barium disilicide (BaSi₂) [P4₃32, no. 212], +0.75% (001) biaxial strain / DFT (PBEsol) / lowest optical phonon at the zone centre (negative if imaginary) 54.89 cm⁻¹
ScInGaCoO6 [R3] / PET-OMat-S (machine-learned potential) / lowest optical phonon at the zone centre (negative if imaginary) 144.7 cm⁻¹
layered LiCoO2 [R-3m] / PET-MAD-S 1.6+D3(BJ) (machine-learned potential) / lowest optical phonon at the zone centre (negative if imaginary) 246.4 cm⁻¹
Pb2Mg3SnS6 [P3m1] / PET-OMat-S (machine-learned potential) / lowest optical phonon at the zone centre (negative if imaginary) 39.65 cm⁻¹
Co₄Ga₃Ru [P4/mmm, no. 123] / PET-OMat-S (machine-learned potential) / lowest optical phonon at the zone centre (negative if imaginary) 86.00 cm⁻¹
Al₃In₂P₄Sb [Imm2, no. 44] / DFT (PBEsol) / lowest optical phonon at the zone centre (negative if imaginary) 57.04 cm⁻¹
C₂H₆Cd [P2₁/c, no. 14], at 4 GPa / PET-OMAD-S+D3(BJ) (machine-learned potential) / lowest optical phonon at the zone centre (negative if imaginary) 34.02 cm⁻¹
Sr2PdGa3 [P63/mmc] / PET-MAD-S 1.6 (machine-learned potential) / lowest optical phonon at the zone centre (negative if imaginary) 67.09 cm⁻¹
Al₂GaO₆Sc [P3̄m1, no. 164] / DFT (PBEsol) / lowest optical phonon at the zone centre (negative if imaginary) 114.0 cm⁻¹ / mean electronic relative permittivity 3.966 / long-wavelength refractive index (mean over directions) 1.992 / birefringence (extraordinary less ordinary index) -0.095
BIn₃Sb₄ [Amm2, no. 38] / MACE-MPA-0 (machine-learned potential) / lowest optical phonon at the zone centre (negative if imaginary) 27.45 cm⁻¹
Al₃As₂Sb [P31m, no. 157] / PET-OMat-S+D3(BJ) (machine-learned potential) / lowest optical phonon at the zone centre (negative if imaginary) 56.23 cm⁻¹
Ni₄Pd₃Pt [I4/mmm, no. 139] / r2SCAN meta-GGA (remark: doubtful: the result may have an error that comes from the set-up or the analysis) / lowest optical phonon at the zone centre (negative if imaginary) -218.8 cm⁻¹